Calculated properties

crystal  symmetry  system  functional  remark  result
ScAlN2  R-3m  +2% uniaxial strain along [11-20]  rSCAN  -  reciprocal of the direction-averaged inverse hole effective mass 0.476 m₀; energy relative to the unstrained structure 4.608 meV atom⁻¹; uniaxial stress (tension positive) 7.622 GPa
BaAlBO3F2  P-62c  -0.75% uniaxial strain along [0001]  r2SCAN  doubtful  reciprocal of the direction-averaged inverse hole effective mass 5.174 m₀
ordered Hf0.75Zr0.25O2  P-4m2  +2.4% biaxial strain in the (001) plane  MS2  doubtful  reciprocal of the direction-averaged inverse hole effective mass 1.387 m₀
anti-Ruddlesden-Popper Sr4P2O  -  +1.5% biaxial strain in the (001) plane  revPBE+D3(BJ)  -  reciprocal of the direction-averaged inverse hole effective mass 0.600 m₀
ordered MoS0.25Se1.75  Cm  at 3 GPa  GFN1-xTB (tight binding)  -  reciprocal of the direction-averaged inverse hole effective mass 1.051 m₀
Pb4Sn2Nb2O13 (lead tin niobium oxide)  Imm2  -  PBE  -  reciprocal of the direction-averaged inverse hole effective mass 1.108 m₀
cubic perovskite PbSnO3  Pm-3m  -  SCAN  doubtful  reciprocal of the direction-averaged inverse hole effective mass 1.440 m₀
ordered AlTe0.25Se0.5S0.25  -  isolated sheet  PBEsol+D3  -  reciprocal of the direction-averaged inverse hole effective mass 0.231 m₀
SnCdO2 (tin cadmium oxide)  Aem2  -  rev-vdW-DF2  -  reciprocal of the direction-averaged inverse hole effective mass 1.147 m₀
Rb2AgYCl6 (rubidium silver yttrium chloride)  Fm-3m  -  r2SCAN  -  reciprocal of the direction-averaged inverse hole effective mass 0.948 m₀
ordered Ba0.5Sr0.5HfO3  P4/mmm  +1% uniaxial strain along [001]  AM05  doubtful  reciprocal of the direction-averaged inverse hole effective mass 1.204 m₀
Li6ZnCl8 (lithium zinc chloride)  Fm-3m  -  PBEsol  doubtful  reciprocal of the direction-averaged inverse hole effective mass 1.500 m₀